W4FeIr5 (space group P4/mmm) | r2SCAN | states at the Fermi level: 0.44 per eV per atom
Ti2Co2In (space group Immm) | r2SCAN | net moment: 0.00 μB/atom
RbTlBe2F6 (space group Imma) | r2SCAN | field gradient Vzz (Rb): -3.55 ×10²¹ V/m² | field gradient's asymmetry (Rb): 0.66 | quadrupole coupling size (Rb): 11.5 MHz | highest NQR line (Rb): 6.14 MHz | field gradient Vzz (Tl): -3.15 ×10²¹ V/m² | field gradient's asymmetry (Tl): 0.13
TiSrO3 (space group P21/m) | r2SCAN | electrons per atom (filled shells, Ti 3d): 2.0 | band centre from the valence band top (filled shells, Ti 3d): -2.27 eV | electrons per atom (filled shells, O 2p): 5.0 | band centre from the valence band top (filled shells, O 2p): -1.49 eV
Pd4Au5Ga (space group C2/m) | r2SCAN | elastic constant (C44): 60.9 GPa | elastic constant (C55): 30.9 GPa | elastic constant (C66): 41.2 GPa | elastic constant (C15): 15.3 GPa | elastic constant (C25): 14.1 GPa | elastic constant (C35): -17.1 GPa
orthorhombic NiMnGe | r2SCAN (remark: metallic, and in good metals electrons carry most of the heat) | bulk over shear modulus: 2.26 | longitudinal sound speed: 4.92 km/s | transverse sound speed: 2.59 km/s | mean sound speed: 2.90 km/s | Debye temperature: 366 K | minimum lattice thermal conductivity: 1.0 W/(m K)
Pd2DyGe2 (space group I4/mmm) | r2SCAN | reflectance (450 nm): 39 % | reflectance (550 nm): 44 % | reflectance (633 nm): 56 % | reflectance (650 nm): 56 %
C15H12MoN2O6 (space group P-1) | HSE06 | calculated least direct gap: 1.92 eV | calculated band gap with spin-orbit coupling: 1.87 eV
Sc2ZrCo (space group P4/mmm) | r2SCAN | volume: 19.7 Å³/atom
Pd3Ni3Sc2 (space group Pmmm) | r2SCAN | mean Bader charge (Sc): 1.59 e | mean Bader charge (Ni): -0.32 e | mean Bader charge (Pd): -0.74 e
CuPrSrSe3 (space group Pnma) | r2SCAN+rVV10 | energy of formation: -1.78 eV/atom
TiZr2Mg3N6 (space group C2/m) | HSE06 | calculated least direct gap: 2.04 eV | calculated band gap with spin-orbit coupling: 1.73 eV